With HSE06 hybrid DFT, we obtain for the tetragonal YB2C2(101) surface [I4/mcm, no. 140] (8.5 Å film) a WF of 3.05 eV.